gaseous SeBr4, name: selenium tetrabromide by ωB97X-D3(BJ) => shortest Se–Br bond length (central atom to ligand) 2.280 Å, maximum centre-to-ligand Se–Br distance 2.484 Å, smallest Br–Se–Br valence angle 91 °, θ_max(Br–Se–Br) 176 °